Task: estimate the r2SCAN on r2SCAN+rVV10 geometries result for intact adsorbed SiH2(NHtBu)2 on clean Cu(111) (coverage 0.67 per nm²).
Answer: work function (WF) of the surface with the adsorbed species 3.75 eV

Q: What does r2SCAN+rVV10 give for Zn-substituted polar orthorhombic ZrO2 with Zn on 3.12% of cation sites and 1.56% of the O sites vacant to compensate it ((001) film at -2% biaxial strain, one quasi-random Zr31ZnO63 cell, uniform polarization reversal with the polar and spacer layers swapping roles) (remark: not checked against measurements)?
A: The polarization switching barrier is 50.0 meV per formula unit, the energy of the switched state referenced to the as-built state, dopants staying on the same sites is 25.1 meV per formula unit and the spontaneous polarization P_s (half the switched charge along c) is 56.9 μC cm⁻².

Q: What does r²SCAN give for the Cu_Hf defect in HfZrO4 (space group P-1, No. 2) (an ordered alloy) (remark: this charge state isn't settled)?
A: The Bader charge of the Cu atom in charge state +3 is 1.36 e.

Q: What does r²SCAN give for a Zn atom (bonded to 3 O; 3.02 Å from the defect) at an O vacancy with one H 3.5 Å away (charge -1; as H on metal; the missing O was bonded to 1 In and 3 Zn; the metals nearest to the vacant site are In at 1.6 Å, Zn at 1.9 Å, Zn at 2.6 Å, Zn at 2.6 Å and Zn at 3.0 Å) in amorphous indium zinc oxide with an atomic In:Zn ratio of 1:5 (remark: not checked against measurements; a learned potential made the glass; metals trap two of the electrons, and in HSE06 such forms are almost never as stable as charge +1; includes a lasting rearrangement of the glass; without the cell's charged background, about 0.2 eV higher per unit of positive charge; with the core hole its sign may differ)?
A: The Zn 1s XPS binding energy shift (initial-state approximation) referenced to the mean of all Zn sites in the defect-free film is 0.78 eV and the initial-state Zn 1s core-level shift (CLS) from the same atom's binding energy in the pristine structure is 0.00 eV.

Task: estimate the r2SCAN on HSE06 geometries result for the Mn_Ga–Li_i center in wurtzite GaN (charge 0, spin 5/2, about Cs symmetry, nucleus: Ga with 4 N at 1.93 to 1.96 Å, 3.14 Å from the atom with the most spin, mean of 2 alike) (remark: the isotropic part lacks core polarization; in a test radical the isotropic part was over 25% off the all-electron value).
Answer: ⁶⁹Ga isotropic hyperfine coupling 7.74 MHz and ⁶⁹Ga anisotropic hyperfine parameter b (A∥ = a + 2b) 0.56 MHz

Task: estimate the PBEsol (partly with r2SCAN force constants) + T-matrix and Boltzmann transport result for P on Zn's site in zinc-blende ZnSe (space group F-43m) (charge +1, no free-carrier scattering, 1e20 defects/cm³) (remark: the same calculation in r2SCAN missed its lab check on dopants that give free carriers; the defect's scattering is probably a little low; from a small supercell, whose images affect the defect strongly).
Answer: lattice thermal conductivity at 300 K with defect scattering from force-constant changes only 8.83 W/m-K

Q: What does r2SCAN+rVV10 give for H-passivated 4H-SiC(000-1), one H on each outermost C, after 3.1 HF per nm² have been taken up (0.98 nm² cell) (remark: a rebuilt layer, which a real surface needn't reach; from a provisional projection; on the hexagonally stacked one of this polytype's two terraces)?
A: The mean H-C ICOHP for added hydrogen bonded to 1 C is -9.28 eV and the mean ICOBI per H–C bond, added H with 1 C neighbors is 0.91.

Task: estimate the rev-vdW-DF2 result for the band of the C-C stretch of CH bonded to two C and Pt (mixed with the bend of CH bonded to two C and Pt; the higher in wavenumber of 2 such; one mode per cell) at the reacting site after the step Pt(MeCp)Me3 → C9H15Pt* + H* (Pt(MeCp)Me3 dissociates at a C-H bond of the ring's methyl) on O/Ir(111) at θ = 1/4 ML, fcc hollow sites, (2×2) (1.0 nm² cell) (remark: the product may have lower forms).
Answer: average interatomic distance in the bonds that stretch 1.408 Å

Task: estimate the r2SCAN+rVV10 result for SiMe3Cl adsorbed on bare β-Si3N4(10-10) (coverage 0.76 per nm², intact) (remark: not checked against measurements; at best metastable, as a reacted form is lower in r2SCAN+rVV10).
Answer: adsorption energy E_ads (negative = exothermic) -1.43 eV

Task: estimate the binary-encounter-Bethe (BEB) theory on G0W0 levels//ωB97X-D3(BJ) result for gaseous TaF5(thf) (name: pentafluoro(tetrahydrofuran)tantalum) (remark: not checked against measurements).
Answer: total ionisation cross section σ_ion for 12 eV electrons 0.00905 Å², total ionisation cross section σ_ion for 15 eV electrons 0.604 Å², total ionisation cross section σ_ion for 20 eV electrons 4.28 Å², total ionisation cross section σ_ion for 30 eV electrons 11.1 Å², total ionisation cross section σ_ion for 50 eV electrons 17.9 Å² and total ionisation cross section σ_ion for 70 eV electrons 20.4 Å²

Task: estimate the HSE result for Pt on Al's site in alpha-Al2O3 (space group R-3c) (charge -2, spin 1/2, about C1 symmetry, nucleus: Pt with 3 O at 2.01 to 2.12 Å, part of the defect and with the most spin) (remark: transition-metal guests' couplings missed their lab check; this charge is never the stable one; much of the isotropic part may be the PAW potential's error; the orbital term is left out, and may be large).
Answer: smallest-magnitude principal value of the ¹⁹⁵Pt hyperfine tensor -273 MHz, intermediate-magnitude principal value of the ¹⁹⁵Pt hyperfine tensor 533 MHz, ¹⁹⁵Pt principal hyperfine coupling constant (largest in magnitude) 597 MHz and core-polarization contribution to the isotropic ¹⁹⁵Pt hyperfine coupling -1302 MHz

Q: What does HSE06 on r2SCAN geometries give for an O atom (bonded to 2 In and 2 Zn; 3.04 Å from the defect) at an O vacancy holding one H (charge -1; as H on metal; the missing O was bonded to 1 In, 1 Ga and 1 Zn; nearest metals Ga at 1.5 Å, Zn at 1.9 Å, In at 2.0 Å, Zn at 3.4 Å and Zn at 3.7 Å) in a-InGaZnO (In:Ga:Zn = 2:1:2) (remark: such values missed their lab check; a learned potential made the glass; it may ionize in a larger cell; metals trap two of the electrons, and in HSE06 such forms are almost never as stable as charge +1; the sign means little, as η is near 1)?
A: The ¹⁷O QCC (C_Q) is 2.06 MHz.

Q: What does r2SCAN+rVV10 give for the etch step *TaO + *F → TaOF(g) (the Ta is an adatom, and takes F from the terrace) on Ta(110) with 7.3 F per nm² on its terrace (1.23 nm² cell) (remark: not checked against measurements)?
A: The activation energy barrier is 0.60 eV, the reverse barrier height referenced to the adsorbed products is 0.43 eV and the E_a,overall (largest rise from any state to a later one, incl. desorption) is 5.55 eV.

Q: What does r2SCAN+rVV10 give for the etch step (*O)SiF3 + HF(g) + HF(g) → *OH + HF(g) + SiF4(g) (HF breaking the last Si-O back bond, with a second HF as the proton's relay; once the site has reacted with 1 HF) on α-quartz SiO2(0001) with 9.7 geminal silanols per nm² (1.44 nm² cell) (remark: this method missed its lab check on barriers; a higher saddle may lie on the way; other bonds change too; the saddle covers only a later part of the step; the saddle covers only part of the step)?
A: The reverse activation barrier relative to an intermediate is 0.54 eV.

Task: estimate the HSE06-D3(BJ)//r2SCAN+rVV10 with a CCSD(T) cluster correction result for the etch step (*Si)2(*SiH)Si(NH2) + HBr(g) → (*Si)2(*SiH)SiBr + NH3(g) (HBr replacing NH2) on Si(100)-(2×1) fully covered by NH2–Si–Si–H dimers, all oriented the same way within the row (1.18 nm² cell) (remark: r2SCAN+rVV10 missed its lab check on barriers; a higher saddle may lie on the way; a lower path may exist; the saddle covers only a later part of the step; the saddle covers only part of the step).
Answer: reverse activation barrier with respect to the adsorbed final state 0.53 eV

Q: What does LAK on r2SCAN geometries give for BAs (space group F-43m) doped with Zn to 1.1×10²¹ cm⁻³ (3.12% substitution of B) (periodic array of neutral dopants, at the undoped r2SCAN lattice, no spin-orbit coupling) (remark: the same calculation in HSE06 missed its lab check)?
A: The hole optical effective mass is 0.378 m_e and the ħω_p is 2.04 eV.

Q: What does PBEsol on HSE06 geometries give for the S_N–V_Al center in wurtzite AlN (charge +1, spin 3/2, about Cs symmetry, nucleus: Al with 4 N at 1.88 to 1.90 Å, 1.88 Å from the atom with the most spin) (remark: the ground state is unsure; the isotropic part lacks core polarization)?
A: The isotropic component of the aluminum-27 hyperfine interaction is -7.78 MHz and the axial part b of the aluminum-27 hyperfine interaction (A∥ = A_iso + 2b) is 0.30 MHz.

Task: estimate the HSE06 on r2SCAN geometries result for an O atom (bonded to 3 In and 1 Ga at 1.93 to 2.49 Å) in amorphous indium gallium oxide with an atomic In:Ga ratio of 2:1 (defect-free, quenched sample 4) (remark: such values missed their lab check; a learned potential made the glass; the sign means little, as η is near 1).
Answer: ¹⁷O QCC (C_Q) 4.06 MHz

Q: What does r2SCAN on HSE06 geometries give for the F_O–Sc_Hf center in monoclinic HfO2 (charge +1, spin 1/2, on the O site with 3 Hf at a mean 2.08 Å, about C1 symmetry, nucleus: O with 3 Hf at 2.04 to 2.19 Å, 2.69 Å from the atom with the most spin) (remark: in a test radical the isotropic part was over 25% off the all-electron value)?
A: The ¹⁷O hyperfine coupling (A_xx + A_yy + A_zz)/3 is -15.2 MHz and the anisotropic ¹⁷O hyperfine coupling constant b (A∥ = a + 2b) is -14.1 MHz.

Task: estimate the PBEsol on r2SCAN+rVV10 geometries result for a vacuum-separated HfO2 (001) slab containing 6 cation layers and constructed from the monoclinic structure (space group P21/c) (2×1 cell, bare, doped with 2 Lu for Hf and 1 O vacancy per 53 Å² cell, dopants in the middle layers) (remark: not checked against measurements).
Answer: Lu incorporation energy from bixbyite Lu2O3 with monoclinic HfO2 formed 0.743 eV per Lu and magnitude of the change in the vacuum-level step ΔE_vac due to doping 0.17 eV

Task: estimate the HSE06 on r2SCAN geometries result for an O atom (bonded to 2 In and 2 Ga at 1.83 to 2.27 Å) in amorphous indium gallium oxide with an atomic In:Ga ratio of 1:5 (defect-free, quenched sample 5) (remark: such values missed their lab check; a learned potential made the glass).
Answer: ¹⁷O QCC (C_Q) -2.98 MHz

Q: What does r2SCAN-D4//ωB97X-D3(BJ) give for the gas-phase dissociative electron attachment e⁻ + P(NEtMe)2(OH) → P(NEtMe)2⁻ + OH (remark: not checked against measurements)?
A: The 0 K thermochemical limit for the reaction is 3.46 eV.

Task: estimate the r2SCAN+rVV10 result for a bilayer of BiTeCl (Cl-Bi-Te from the bottom) on BiTeCl (Te-Bi-Cl from the bottom) in AbC BcA stacking (sites lettered from the bottom, anions in capitals) (remark: not checked against measurements).
Answer: total energy referenced to the AbC AbC stacking order -16.96 meV per unit cell, vdW gap d_vdW (atomic plane to atomic plane) 2.654 Å, interlayer shear mode frequency in the rigid-layer approximation 16.7 1/cm and rigid-layer breathing mode frequency 24.2 1/cm

Task: estimate the RPBE ΔSCF on r2SCAN+rVV10 geometries result for a W atom (in F4W; bonded to 4 F, and to Co of the surface) of the adsorbed product of the step WF5* → WF4* + F* (earlier: WF6 dissociates at its bond to F) on clean Co(0001) (coverage 1.19 per nm²) (remark: not checked against measurements; the product may have lower forms; less sure for a transition metal in a compound).
Answer: XPS chemical shift of W 4f7/2 vs. W bonded to 6 F in WF6(g) (adsorbate-free surface work function added) -6.87 eV

Q: What does r²SCAN give for AlP (space group F-43m, No. 216) (in shear on (111) along [11-2], other stresses relaxed)?
A: The shear component of the Cauchy stress at an imposed shear strain of 21% is 5.91 GPa, the shear component of the Cauchy stress at an imposed shear strain of 24.5% is 6.45 GPa, the shear component of the Cauchy stress at an imposed shear strain of 28% is 6.94 GPa, the shear component of the Cauchy stress at an imposed shear strain of 31.5% is 7.38 GPa, the shear component of the Cauchy stress at an imposed shear strain of 35% is 7.74 GPa and the shear component of the Cauchy stress at an imposed shear strain of 38.5% is 7.96 GPa.

Task: estimate the optB88-vdW//rev-vdW-DF2 result for dissociation of adsorbed Rh(hfac)(CO)2 into adsorbed Rh(hfac)(CO) and adsorbed CO on Rh(211) carrying 10.1 preadsorbed H atoms per nm² (1.78 nm² cell, hfac: hexafluoroacetylacetonate) (remark: the same calculation in rev-vdW-DF2 missed its lab check on clean surfaces' barriers).
Answer: transition-state energy relative to the adsorbed reactant 0.06 eV and E_a,app (from the gas-phase reactant) -2.71 eV

Task: estimate the r2SCAN+rVV10 result for initially bare NiSi(010), in the setting Pnma, whose b is the shortest axis, after adsorbing 3.5 O per nm² (1.13 nm² cell) (remark: a rebuilt layer, which a real surface needn't reach; the starting surface has a lower form).
Answer: total number of ruptured back bonds in the cell 4

Q: What does r2SCAN+rVV10 on rescaled r2SCAN geometries give for interstitial B in Pd2Si (space group P-62m) (under 1 bar each of B2H6 and H2, if no compound forms) (remark: not checked against measurements; beyond the dilute limit, so only a formal value)?
A: The log₁₀ c_eq (dissolved B atoms per host atom, T = 400 °C) is -1.1 and the log₁₀ c_eq (dissolved B atoms per host atom, T = 800 °C) is 1.4.

Task: estimate the transition-state theory on HSE06//r2SCAN+rVV10 with r2SCAN+rVV10's prefactor result for a single Zn adatom on bare InP(110) (remark: the same calculation in r2SCAN+rVV10 missed its lab check on barriers; the adatom is metastable, as it's lower once it enters or rearranges the surface).
Answer: hopping rate per path in the second easiest direction at 25 °C 170 s⁻¹, hopping rate per path in the second easiest direction at 100 °C 33000 s⁻¹, hopping rate per path in the second easiest direction at 250 °C 1.3e+07 s⁻¹ and hopping rate per path in the second easiest direction at 400 °C 3.8e+08 s⁻¹

Q: What does r²SCAN give for a Ga atom (bonded to 4 O; 3.28 Å from the defect) at an O vacancy holding one H (charge -1; as H on metal; the missing O was bonded to 1 In, 1 Ga and 1 Zn; nearest metals Ga at 1.5 Å, Zn at 1.7 Å, In at 2.3 Å, Zn at 3.0 Å and Zn at 3.3 Å) in amorphous InGaZnO4 of low density (5.24 g/cm³) (remark: not checked against measurements; a learned potential made the glass; it may ionize in a larger cell; metals trap two of the electrons, and in HSE06 such forms are almost never as stable as charge +1; without the cell's charged background, about 0.2 eV higher per unit of positive charge; with the core hole its sign may differ)?
A: The Ga 1s XPS binding energy shift (initial-state approximation) referenced to the mean of all Ga sites in the defect-free film is -0.37 eV and the initial-state Ga 1s core-level shift (CLS) from the same atom's binding energy in the pristine structure is -0.08 eV.

Task: estimate the r²SCAN result for an In atom (bonded to 5 O and 1 H; to 5 O without the defect; 2.08 Å from the defect) at an O vacancy holding two H (charge 0; as two H on metals; the missing O was bonded to 3 In and 1 Zn; nearest metals In at 2.1 Å, In at 2.1 Å, Zn at 2.3 Å, In at 2.5 Å and Zn at 2.9 Å) in a-InGaZnO (In:Ga:Zn = 3:1:1) (remark: not checked against measurements; a learned potential made the glass; with the core hole its sign may differ).
Answer: In 1s XPS binding energy shift (initial-state approximation) referenced to the mean of all In sites in the defect-free film 0.41 eV and initial-state In 1s core-level shift (CLS) from the same atom's binding energy in the pristine structure 0.10 eV

Q: What does PBEsol on HSE06 geometries give for the Mn_i defect in diamond-cubic Ge (at the measured lattice, charge +1, spin 2, about C3v symmetry, nucleus: Ge with 4 Ge at 2.45 to 2.51 Å and 1 Mn at 2.86 Å, 2.86 Å from the atom with the most spin, mean of 3 alike)?
A: The Voronoi spin population of the atom is 0.034 electrons.